Simulation summary

marcasite-type iron diphosphide (space group Pnnm) by DFT-LDA (remark: doubtful: it includes the strain energy of another functional's geometry) => formation energy -0.75 eV per atom [experiment: formation enthalpy = -192 kJ/mol (298 K)]
MnSnAs₂O₈ (space group C2/m) by GGA-PBE => formation energy -1.34 eV per atom
SbVC₂ (space group R3m) by PBE+D3(BJ) => formation energy 0.78 eV per atom
ZrCl4 (space group P2/c) by DFT-LDA (remark: doubtful: it includes the strain energy of another functional's geometry) => formation energy -2.00 eV per atom [experiment: formation enthalpy = -982 kJ/mol (298 K)]